Simulation summary

Calculations on trigonal Mn1 Te2 Zn1 in P-3m1, #164 with DFT (LDA) (remark: not the ground state) yield a formation energy from the elements of 0.0 eV/atom.
With DFT-PBEsol, we obtain for rhombohedral Cd4 Hg1 Se5 in R3m, #160 a formation energy from the elements of -0.5 eV/atom.
With DFT (r2SCAN), we obtain for orthorhombic Cu2 Ti1 W1 in Pmm2, #25 (remark: doubtful: it includes the strain energy of another functional's geometry) a formation energy from the elements of 0.3 eV/atom.
With DFT-PBE, we obtain for tetragonal As1 Br1 Cu1 Mg1 in P4/mmm, #123 a formation energy from the elements of -0.3 eV/atom.
With PET-OMat-S (machine-learned potential), we obtain for tetragonal Pb4 S3 Sn1 Te2 in I4mm, #107 a formation energy from the elements of -0.4 eV/atom.
Calculations on rhombohedral Al1 N5 Sc4 in R-3m, #166 with DFT-PBEsol yield a formation energy from the elements of -1.9 eV/atom.
Calculations on WTeO6 in P4mm with DFT-PBE (remark: doubtful) yield a formation energy from the elements of -1.4 eV/atom.
With DFT-PBEsol, we obtain for hexagonal Gd1 Te2 Y1 in P-6m2, #187 a formation energy from the elements of -1.4 eV/atom.
With DFT (LDA), we obtain for cubic Al1 C1 Ni3 in Pm-3m, #221 a formation energy from the elements of -0.2 eV/atom.
Calculations on orthorhombic Hf1 Nb1 O4 in Cmmm, #65 with DFT (LDA) (remark: doubtful: it includes the strain energy of another functional's geometry) yield a formation energy from the elements of -3.5 eV/atom.
With DFT (LDA), we obtain for rhombohedral Fe1 Ni3 in R-3m, #166 (remark: doubtful: it includes the strain energy of another functional's geometry) a formation energy from the elements of 0.1 eV/atom.
Calculations on rhombohedral Hg3 S3 Se2 Zn2 in R3m, #160 with SevenNet-l3i5 (machine-learned potential) yield a formation energy from the elements of -0.4 eV/atom.